First-principles data

LDA run on Br4LiNi (I-4, No. 82) finished: net magnetization = 0.00 μB per atom
MACE-MPA-0 (machine-learned potential) run on BrINa4O (I4mm, No. 107) (remark: without LO-TO splitting) finished: highest Γ-point phonon frequency = 360 cm⁻¹
SevenNet-l3i5+D3(BJ) (machine-learned potential) run on Sb2Se5Sn (P1, No. 1), -1.6% biaxial strain in the (001) plane finished: ΔE vs. the undeformed cell = 1.088 meV/atom, mean in-plane stress (negative in compression) = -0.353 GPa
GAM run on AsGa6N5 (P31m, No. 157) finished: electron effective mass = 0.10 m_e